DFT results

Sb2SeTe2 (Pnma, no. 62), neutral Sb-site vacancy (VSb) (2-fold site), 40-atom cell by PBEsol → mean outward shift of the defect site's first shell of neighbours -1.210 Å, largest shift of a host atom 1.210 Å
Sc2BiTe(11-20) slab (R-3m, no. 166), 4.2 Å film by r²SCAN → surface energy 0.7 J/m2
Pd5HgP (P4/mmm, no. 123), neutral Pd-site vacancy (VPd) (12-fold site), 28-atom cell, from the pure elements by PBEsol → formation energy 1.0 eV
BaSr2Ag6(10-10) slab (P6/mmm, no. 191), 21.4 Å film by LDA → work function 3.2 eV
Ba2GeO2Te2(110) slab (P2_1/m, no. 11), 9.3 Å film by HSE12s → calculated band gap 1.7 eV
ScNbCo2Sb2 (Pmn21), (110) surface, 11.3 Å film by PET-OMat-S (machine-learned potential) → surface energy 1.7 J/m2
SiO2, (10-11) film, about 14 Å thick by PBEsol → calculated band gap 2.2 eV
Ni3Sn-type UPt3(10-10) slab, 9.8 Å film by r²SCAN (remark: doubtful: the cell isn't fully relaxed) → net magnetic moment 0.5 μB/atom
KU2Se6 (Immm, no. 71) by LDA → density of states within about 0.4 eV of the Fermi level 1.387 states/eV per atom, spin polarisation near the Fermi level 82.48 %, largest spin moment on one atom 1.792 μB
V3SbRh12 (Im-3m, no. 229) by OFR2 (remark: doubtful: it includes the strain energy of another functional's geometry) → formation energy -0.4 eV/atom
TaRhNiCu (I-4m2, no. 119) by rMS-RPBEl → density of states within about 0.2 eV of the Fermi level 0.455 states/eV per atom, mean Fermi velocity 4.756 10⁵ m/s
MgCd2Zn3Se6 (Cm, no. 8) by HSE06 → formation energy -0.9 eV/atom
Sr2InReO6(010) slab (P2_1/c, no. 14), 8.6 Å film by r²SCAN → largest spin moment on one atom 1.073 μB
CaLaAgTe3 (P2_1/m, no. 11) by LDA (remark: doubtful: it includes the strain energy of another functional's geometry) → formation energy -1.3 eV/atom
TaMo3S4Se4 (Pm, no. 6) by LDA → density of states within about 0.4 eV of the Fermi level 0.317 states/eV per atom
CuGaGe (F-43m, no. 216) by r²SCAN → lattice constant a 5.799 Å
tetragonal double perovskite Sr2ZnWO6 by HISS → calculated widest gap near the Fermi level 5.463 eV, calculated gap between filled and empty levels 5.463 eV
Ba2SrGa (P4/mmm, no. 123), La-for-Ba substitution (LaBa), 1 in 16 by r²SCAN → lattice constant a 4.180 Å, lattice constant c 10.57 Å, mean distance from the doped site to its 13 nearest neighbours 3.981 Å, change in volume per atom -1.603 %
SnSiO4 (Cc, no. 9) by HSE06@PBE → calculated band gap 4.9 eV
VMo6 (R-3m, no. 166) by PBEsol → lowest optical phonon at the zone centre (negative if imaginary) 176.2 cm⁻¹
IrSiTe (P2_1/c, no. 14) by PBEsol → volume 19 Å³/atom
Ti7Cr6(10-11) slab (R-3m, no. 166), 4.1 Å film by r²SCAN → density of states within about 0.2 eV of the Fermi level 1.478 states/eV per atom
Ba2Ag (P31m), neutral Ba vacancy (4-fold site), 27-atom cell, Ba-rich by LDA (remark: doubtful: it includes the strain energy of another functional's geometry) → formation energy 1.6 eV
La2AgP2O(110) slab (C2/m, no. 12), 4.0 Å film by PBEsol → electron affinity 2.2 eV